DFT results

SevenNet-l3i5 (machine-learned potential) predicts that AgCu7 (space group P4/mmm) has an elastic constant C44 of 62.66 GPa, a Poisson's ratio (Hill average) of 0.374, a longitudinal speed of sound in a polycrystal of 4.532 km/s, a transverse speed of sound in a polycrystal of 2.034 km/s and an elastic Debye temperature of 293.2 K. PET-OMat-S (machine-learned potential) predicts that MgCd4Te5 (space group I-4m2) has an elastic constant C44 of 17.90 GPa, a Poisson's ratio (Hill average) of 0.335, a longitudinal speed of sound in a polycrystal of 3.171 km/s, a transverse speed of sound in a polycrystal of 1.579 km/s and an elastic Debye temperature of 159.8 K. PBEsol predicts that AgCaGaLa (space group F-43m) has an elastic constant C44 of 33.17 GPa, a Poisson's ratio (Hill average) of 0.302, a longitudinal speed of sound in a polycrystal of 3.789 km/s, a transverse speed of sound in a polycrystal of 2.017 km/s and an elastic Debye temperature of 229.2 K. PET-OMat-S (machine-learned potential) gives RhTa2V (space group P4/mmm) an elastic constant C44 of 79.87 GPa, a Poisson's ratio (Hill average) of 0.346, a longitudinal speed of sound in a polycrystal of 4.781 km/s, a transverse speed of sound in a polycrystal of 2.320 km/s and an elastic Debye temperature of 308.5 K. PET-MAD-S 1.6 (machine-learned potential) predicts that As2Li3Lu (space group P-3m1) has an elastic constant C44 of 49.72 GPa, a Poisson's ratio (Hill average) of 0.185, a longitudinal speed of sound in a polycrystal of 4.583 km/s, a transverse speed of sound in a polycrystal of 2.848 km/s and an elastic Debye temperature of 365.7 K. PET-OMAD-S (machine-learned potential) gives Ir3S8 (space group R-3) an elastic constant C44 of 93.55 GPa, a Poisson's ratio (Hill average) of 0.196, a longitudinal speed of sound in a polycrystal of 5.290 km/s, a transverse speed of sound in a polycrystal of 3.252 km/s and an elastic Debye temperature of 423.0 K. SevenNet-l3i5 (machine-learned potential) gives BaMgO8Si2Zn2 (space group P-3) an elastic constant C44 of 51.92 GPa, a Poisson's ratio (Hill average) of 0.277, a longitudinal speed of sound in a polycrystal of 6.330 km/s, a transverse speed of sound in a polycrystal of 3.517 km/s and an elastic Debye temperature of 507.7 K. PET-MAD-S 1.6 (machine-learned potential) gives Mg2S3TeZn2 (space group P3m1) an elastic constant C44 of 18.35 GPa, a Poisson's ratio (Hill average) of 0.320, a longitudinal speed of sound in a polycrystal of 4.899 km/s, a transverse speed of sound in a polycrystal of 2.519 km/s and an elastic Debye temperature of 293.8 K.